antipolar Pbca phase of Hf0.5Zr0.5O2 with 6.25% Ge substitution on the cation sublattice, in-plane cell vectors of the polar phase's (001) plane scaled by 0% biaxial strain, own orientation of lowest energy, one special quasi-random Hf15Zr15Ge2O64 cell by DFT (LDA) (remark: not checked against measurements) → theoretical band gap (counting any defect levels) 3.38 eV
AbA-BcB-CaC-AbA-BcB-CaC stacked 6-layer WSe2, anion positions in capital letters, lowest atomic plane first by optB86b-vdW (remark: not checked against measurements) → theoretical band gap 1.00 eV
tetragonal (P42/nmc) HfO2 with Be on 3.12% of the cation sites and compensating vacancies on 1.56% of the O sites, stress-free, one quasi-random Hf31BeO63 cell by HSE06 on r2SCAN+rVV10 geometries (remark: not checked against measurements; the tetragonal cell is distorted, and is tetragonal only on average) → theoretical band gap (counting any defect levels) 6.14 eV
Zn-Hf co-doped wurtzite AlN with 16.7% Zn and 16.7% Hf on the cation sites, (0001) film, in-plane biaxial strain -1%, a single quasi-random Al32Zn8Hf8N48 configuration by DFT (LDA) (remark: the same calculation in HSE06 missed its lab check) → theoretical band gap (counting any defect levels) 1.90 eV
oxygen-deficient La-doped rutile TiO2 (2 Ti-site La and 1 O vacancy in 8 f.u.), lowest-energy config. found, (110) film, ε_biaxial = +2%, SG P1 by HSE06 on r2SCAN+rVV10 geometries (remark: not checked against measurements; the rutile cell is partly reconstructed; for one orientation of the dopants) → theoretical band gap 4.21 eV
oxygen-deficient Sc-doped rutile TiO2 (2 Ti-site Sc and 1 O vacancy in 8 f.u.), most energetically favorable configuration examined, (101) film epitaxially constrained to the RuO2 lattice, symmetry P1 by DD-PBE0 on r2SCAN+rVV10 geometries (remark: not checked against measurements) → theoretical band gap 3.88 eV
wurtzite Al0.67Sc0.33N with La on 4.17% of the cation sites, stress-free, one quasi-random Al30Sc16La2N48 cell, uniform polarization reversal through the layered hexagonal structure by HSE06 on r2SCAN+rVV10 geometries → theoretical band gap (at the transition state) 2.48 eV
wurtzite GaN with Zn on 12.5% of the cation sites and Hf on 12.5% of the cation sites, stress-free, one quasi-random Ga36Zn6Hf6N48 cell, uniform polarization reversal through the layered hexagonal structure by HSE06 on r2SCAN+rVV10 geometries → theoretical band gap (at the transition state) 2.19 eV